First-principles data

* ZnMoO₄·H₂O (space group No. 70): DFT (r2SCAN) ion-clamped dielectric constant (r²SCAN) 2.49
* LaPdSb (space group No. 186), (10-13) surface plane: r²SCAN+rVV10 surface formation energy 1.26 J m⁻²
* sulvanite-type Cu₃NbSe₄: r²SCAN+rVV10 heat of formation -0.58 eV/atom
* BaHg (space group No. 221), (211) surface plane: DFT-PBE vacuum work function 2.53 eV
* Ho2RuPt (space group Immm): DFT (r2SCAN) theoretical density 13.17 g/cm3, energy relative to the most stable decomposition products 36 meV per atom, density of states at the Fermi level 0.38 per eV per atom
* SnSe:Na ([Na] = 10^18.35 cm⁻³, growth temperature 300 °C, anion share 0.3): VASP (PBEsol with hybrid band edges) decimal logarithm of the hole number density per cubic centimetre 18.35, acceptor transition level relative to the VBM 0.00163 eV, log₁₀ of the charge carried by compensating defects in e per cm³ 15.09, supersaturation expressed as a chemical potential difference -0.127 eV
* KBeSb (space group No. 194): r²SCAN+rVV10 net spin moment 0.00 μB per atom
* HfVMoGa₄ (space group No. 119): DFT (r2SCAN) theoretical density 9.22 g/cm3, energy relative to the most stable decomposition products 31 meV per atom, atomisation energy per atom 4.36 eV/atom, density of states at the Fermi level 0.49 per eV per atom
* Pb₂ZnSi₂O₇ (space group No. 113): hybrid DFT (HSE06) calculated minimum direct energy gap 4.05 eV
* KAg₂AcCl₆ (space group No. 2): r²SCAN+rVV10 volume per atom 24.4 Å³ per atom
* Hf2In2N (space group P63/mmc), no spin: DFT (r2SCAN) theoretical density 10.68 g/cm3, atomisation energy per atom 5.36 eV/atom, density of states at the Fermi level 0.378 per eV per atom
* ZrPtGe (space group No. 216), (111) surface plane: HSE06, with the vacuum from r²SCAN+rVV10 HSE06 depth of the valence band maximum below the vacuum level 4.49 eV, HSE06 electron affinity 2.90 eV